Computed values

Q: What does r2SCAN+rVV10 give for the reaction O-[C5H13O2Si]* + Hf(NMe2)4 → O-Hf(NMe2)3* + [C5H13O2Si]NMe2* (Hf(NMe2)4 = tetrakis(dimethylamido)hafnium) at a full inhibitor layer of trimethoxy(propyl)silane (bound by Si(nPr)(OMe)3 + H* → SiC5H13O2* + CH4O; 2.0 per nm²), less one molecule per cell, on OH-terminated amorphous TiO₂ (4.1 OH nm⁻²) (A = 1.46 nm² per cell) (remark: an unconfirmed saddle; one patch of a glass that a learned potential made)?
A: The reacting Si···N separation at the transition state is 1.83 Å, the reacting Hf···O separation at the transition state is 2.24 Å, the reacting Si···O separation at the transition state is 2.35 Å and the reacting Hf···N separation at the transition state is 2.37 Å.

Task: estimate the r2SCAN+rVV10 result for the reaction O-[C4H12NSi]* + HfCp(NMe2)3 → O-Hf(C5H5)(NMe2)2* + [C4H12NSi]NMe2 (HfCp(NMe2)3 = (cyclopentadienyl)tris(dimethylamido)hafnium) at a full inhibitor layer of bis(dimethylamino)dimethylsilane (bound by SiMe2(NMe2)2 + H* → SiC4H12N* + C2H7N; 2.1 per nm²) on OH-terminated amorphous SiO₂ (4.1 OH nm⁻²) (A = 1.45 nm² per cell) (remark: an unconfirmed saddle; one patch of a glass that a learned potential made; the slab has a lower form).
Answer: reacting Si···N separation at the transition state 2.38 Å, reacting Hf···O separation at the transition state 4.08 Å, reacting Si···O separation at the transition state 1.79 Å and reacting Hf···N separation at the transition state 2.22 Å

Task: estimate the r2SCAN+rVV10 result for the reaction O-[C3H9Si]* + Hf(NEtMe)4 → O-Hf(NEtMe)3* + [C3H9Si]NEtMe (Hf(NEtMe)4 = tetrakis(ethylmethylamido)hafnium) at a full inhibitor layer of (dimethylamino)trimethylsilane (bound by SiMe3(NMe2) + H* → SiC3H9* + C2H7N; 2.5 per nm²) on OH-terminated amorphous HfO₂ (6.7 OH nm⁻²) (A = 1.19 nm² per cell) (remark: one patch of a glass that a learned potential made).
Answer: reacting Si···N separation at the transition state 3.09 Å, reacting Hf···O separation at the transition state 3.30 Å, reacting Si···O separation at the transition state 1.88 Å and reacting Hf···N separation at the transition state 2.13 Å

Q: What does r2SCAN+rVV10 give for the reaction O-[C4H12NSi]* + Zr(NMe2)4 → O-Zr(NMe2)3* + [C4H12NSi]NMe2* (Zr(NMe2)4 = tetrakis(dimethylamido)zirconium) at a full inhibitor layer of bis(dimethylamino)dimethylsilane (bound by SiMe2(NMe2)2 + H* → SiC4H12N* + C2H7N; 2.3 per nm²), less one molecule per cell, on hydroxylated monoclinic ZrO2(-111), with 4.5 bridging OH per nm² (1.33 nm² cell) (remark: an unconfirmed saddle)?
A: The reacting Si···N separation at the transition state is 1.90 Å, the reacting Zr···O separation at the transition state is 2.18 Å, the reacting Si···O separation at the transition state is 2.39 Å and the reacting Zr···N separation at the transition state is 2.43 Å.